an unsupported 8-cation-layer (101) slab cleaved from ferroelectric o-Hf0.5Zr0.5O2 (Pca21) (P along c, Hf/Zr alternating planes, ε_biax = +1.5%, +P face covered by 1 OH⁻ and −P face by 1 H⁺ per 38 Å² cell) was studied in PBEsol on r²SCAN+rVV10 geometries (remark: not checked against measurements), where its surface energy per unit area (mean of both faces, relative to the equally strained crystal and free H2O at 0 K) equals 1.18 J/m^2, its energy referenced to zero-strain bulk m-phase (P21/c) and free H2O at 0 K equals 423.5 meV per cation and its energy of the equally strained parent crystal relative to the unstrained bulk monoclinic (P21/c) phase equals 74.0 meV per cation.